Computed values

* low-density non-crystalline InGaZnO4 (mass density 5.24 g/cm³), O atom (bonded to 3 Ga and 1 Zn at 1.84 to 2.27 Å), non-defective cell, melt-quench realization 6: r2SCAN with semicore states (remark: such values missed their lab check; a learned potential made the glass) C_Q(¹⁷O) -2.53 MHz
* non-crystalline In–Ga–Zn oxide with [In]:[Ga]:[Zn] = 2:2:1, O atom (bonded to 2 In and 1 Ga; to 3 In and 1 Ga without the defect; 3.89 Å from the defect) at interstitial H (charge +1; as a hydroxyl; nearest metals In at 2.5 Å, In at 2.7 Å, In at 2.7 Å, In at 2.7 Å and Zn at 2.7 Å): LAK on r2SCAN geometries (remark: such values missed their lab check; a learned potential made the glass; includes a lasting rearrangement of the glass) C_Q(¹⁷O) 4.04 MHz
* non-crystalline In–Ga–Zn oxide with [In]:[Ga]:[Zn] = 1:3:2, O atom (bonded to 2 Ga and 1 Zn; 3.84 Å from the defect) at interstitial H (charge -1; as H on metal; nearest metals In at 1.8 Å, Zn at 2.0 Å, In at 2.8 Å, Ga at 2.9 Å and Zn at 3.2 Å): LAK on r2SCAN geometries (remark: such values missed their lab check; a learned potential made the glass; usually not the lowest form at this charge) C_Q(¹⁷O) -2.59 MHz
* a-InGaO (In:Ga = 1:1), O atom (bonded to 3 In and 1 Ga; to 2 In and 1 Ga without the defect; 3.25 Å from the defect) at interstitial H (charge -1; as a hydroxyl; nearest metals In at 2.6 Å, In at 2.7 Å, Ga at 2.8 Å, In at 2.8 Å and In at 3.0 Å): HSE06 on r2SCAN geometries (remark: such values missed their lab check; a learned potential made the glass; the structure isn't a minimum in HSE06; metals trap two of the electrons, and in HSE06 such forms are almost never as stable as charge +1; includes a lasting rearrangement of the glass) C_Q(¹⁷O) -2.19 MHz
* non-crystalline In–Ga–Zn oxide with [In]:[Ga]:[Zn] = 3:1:2, O atom (bonded to 2 In and 1 Ga; 3.57 Å from the defect) at interstitial H (charge -1; as a hydroxyl; nearest metals Ga at 2.5 Å, In at 2.8 Å, Zn at 2.8 Å, Zn at 3.2 Å and Ga at 3.3 Å): LAK on r2SCAN geometries (remark: such values missed their lab check; a learned potential made the glass; it may ionize in a larger cell; metals trap two of the electrons, and in HSE06 such forms are almost never as stable as charge +1) C_Q(¹⁷O) 3.60 MHz
* non-crystalline In–Ga–Zn oxide with [In]:[Ga]:[Zn] = 3:1:1, O atom (of a hydroxyl; neighbours Zn at 1.99 Å (which has 4 O), In at 2.13 Å (5 O), Zn at 2.41 Å (5 O); H at 1.000 Å; 1.0 Å from the defect) at interstitial H (charge +1; as a hydroxyl; nearest metals Zn at 2.4 Å, Zn at 2.4 Å, In at 2.6 Å, Zn at 2.8 Å and Zn at 2.9 Å): HSE06 on r2SCAN geometries (remark: such values missed their lab check; a learned potential made the glass; the sign means little, as η is near 1) C_Q(¹⁷O) 4.03 MHz, asymmetry η_Q of the quadrupole coupling tensor 0.88
* non-crystalline In–Ga–Zn oxide with [In]:[Ga]:[Zn] = 1:4:1, O atom (bonded to 1 In, 1 Ga and 1 Zn; 3.32 Å from the defect) at interstitial H (charge +1; as a hydroxyl; nearest metals Ga at 2.4 Å, Ga at 2.6 Å, In at 2.6 Å, Ga at 2.8 Å and Ga at 2.9 Å): r²SCAN (remark: such values missed their lab check; a learned potential made the glass; includes a lasting rearrangement of the glass) C_Q(¹⁷O) 5.29 MHz, asymmetry η_Q of the quadrupole coupling tensor 0.53
* amorphous Ga-Zn oxide (Ga:Zn = 1:1), O atom (bonded to 2 Ga and 1 Zn; 3.49 Å from the defect) at interstitial H (charge -1; as a hydroxyl; nearest metals Zn at 2.3 Å, Ga at 2.3 Å, Ga at 2.5 Å, Ga at 3.2 Å and Zn at 3.3 Å): r²SCAN (remark: such values missed their lab check; a learned potential made the glass; it may ionize in a larger cell; metals trap two of the electrons, and in HSE06 such forms are almost never as stable as charge +1; includes a lasting rearrangement of the glass) C_Q(¹⁷O) 4.95 MHz, asymmetry η_Q of the quadrupole coupling tensor 0.41
* non-crystalline In–Ga–Zn oxide with [In]:[Ga]:[Zn] = 2:3:1, O atom (bonded to 1 In and 2 Ga at 1.81 to 2.19 Å), non-defective cell, melt-quench realization 1: r²SCAN (remark: such values missed their lab check; a learned potential made the glass) C_Q(¹⁷O) 5.62 MHz, asymmetry η_Q of the quadrupole coupling tensor 0.72
* a-InZnO (In:Zn = 1:1), O atom (bonded to 1 In and 2 Zn; 3.14 Å from the defect) at an O vacancy (charge 0; the missing O was bonded to 1 In and 3 Zn; nearest metals In at 1.7 Å, Zn at 1.7 Å, Zn at 1.7 Å, Zn at 2.6 Å and Zn at 3.3 Å): r²SCAN (remark: such values missed their lab check; a learned potential made the glass) C_Q(¹⁷O) 4.40 MHz, asymmetry η_Q of the quadrupole coupling tensor 0.38
* non-crystalline In–Ga–Zn oxide with [In]:[Ga]:[Zn] = 4:1:1, O atom (bonded to 2 In and 1 Ga at 1.83 to 2.15 Å), non-defective cell, melt-quench realization 4: r²SCAN (remark: such values missed their lab check; a learned potential made the glass) C_Q(¹⁷O) 4.88 MHz, asymmetry η_Q of the quadrupole coupling tensor 0.38
* non-crystalline In–Ga–Zn oxide with [In]:[Ga]:[Zn] = 1:1:2, O atom (bonded to 4 In; 2.86 Å from the defect) at an O vacancy holding two H (charge 0; as two H on metals; the missing O was bonded to 2 In and 2 Zn; nearest metals Zn at 1.8 Å, In at 2.2 Å, In at 2.4 Å, Zn at 3.0 Å and Ga at 3.4 Å): HSE06 on r2SCAN geometries (remark: such values missed their lab check; a learned potential made the glass; the sign means little, as η is near 1) C_Q(¹⁷O) -1.24 MHz
* a-InZnO (In:Zn = 2:1), O atom (neighbours In at 2.05 Å (which has 4 O), In at 2.16 Å (6 O), In at 2.38 Å (6 O), In at 2.41 Å (6 O); 1.82 Å from the defect) at an O vacancy (charge +2; the missing O was bonded to 3 In; nearest metals In at 2.2 Å, In at 2.4 Å, In at 2.6 Å, In at 3.2 Å and Zn at 3.3 Å): r²SCAN (remark: such values missed their lab check; a learned potential made the glass; the sign means little, as η is near 1) C_Q(¹⁷O) 2.45 MHz, asymmetry η_Q of the quadrupole coupling tensor 0.89
* In2O3 (amorphous), O atom (neighbours In at 2.18 Å (which has 5 O), In at 2.19 Å (5 O), In at 2.21 Å (5 O), In at 2.24 Å (6 O); 2.32 Å from the defect) at interstitial H (charge -1; as H on metal; nearest metals In at 1.7 Å, In at 2.0 Å, In at 3.0 Å, In at 3.1 Å and In at 3.1 Å): r²SCAN (remark: such values missed their lab check; a learned potential made the glass; usually not the lowest form at this charge; includes a lasting rearrangement of the glass) C_Q(¹⁷O) -1.53 MHz, asymmetry η_Q of the quadrupole coupling tensor 0.73
* a-InGaO (In:Ga = 2:1), O atom (bonded to 3 In and 1 Ga at 1.88 to 2.50 Å), non-defective cell, melt-quench realization 2: r2SCAN with semicore states (remark: such values missed their lab check; a learned potential made the glass) C_Q(¹⁷O) -1.66 MHz
* amorphous Ga2O3, O atom (bonded to 3 Ga; 2.73 Å from the defect) at interstitial H (charge -1; as H on metal; nearest metals Ga at 1.6 Å, Ga at 2.2 Å, Ga at 2.5 Å, Ga at 2.6 Å and Ga at 3.2 Å): r²SCAN (remark: such values missed their lab check; a learned potential made the glass; usually not the lowest form at this charge; includes a lasting rearrangement of the glass) C_Q(¹⁷O) 3.38 MHz, asymmetry η_Q of the quadrupole coupling tensor 0.73
* non-crystalline In–Ga–Zn oxide with [In]:[Ga]:[Zn] = 4:2:3, O atom (bonded to 2 In and 1 Ga at 1.87 to 2.07 Å), non-defective cell, melt-quench realization 6: r2SCAN with semicore states (remark: such values missed their lab check; a learned potential made the glass) C_Q(¹⁷O) 5.93 MHz